Simulation summary

ordered Ta0.5Nb0.5C (P4/mmm, No. 123) by PBE => density of electronic states g(E) within roughly 0.2 eV on either side of the Fermi level 0.342 states/eV per atom, average band velocity magnitude at E_F 8.474 10⁵ m/s, arithmetic mean of the Voigt and Reuss shear moduli 201.5 GPa, Young's modulus (Voigt–Reuss–Hill average) 498.0 GPa, elastic stiffness coefficient c11 566.1 GPa, elastic stiffness coefficient c12 232.1 GPa